DFT results

Calculations on AlAgCl4 (I-4) with r²SCAN+rVV10 yield a volume per atom of 26.5 Å^3/atom.

With DFT-r2SCAN, we obtain for Ti2W (P-3m1) a net spin moment of 0.00 Bohr magnetons per atom.

Calculations on ordered Hf0.5Zr0.5OSe (R3) (gap: HSE06, wavelength: 589, thickness: 500) with r²SCAN with spin-orbit coupling, by independent particles and with the shift to HSE06's gap yield a spread in the absorption edge across light polarizations with SOC of 0.01 eV, an absorption coefficient α at λ = 589 nm (SOC included) of 0.00 per μm, a solar cell efficiency limit η_max at 500 nm absorber thickness including spin-orbit interaction of 1.5 %, an electronic part of the relative permittivity at the IPA level with spin-orbit effects of 7.42 and an Abbe number with SOC of 13.6.

Calculations on SnCaSe2 (R-3m) with r²SCAN+rVV10 yield a volume per atom of 26.8 Å^3/atom.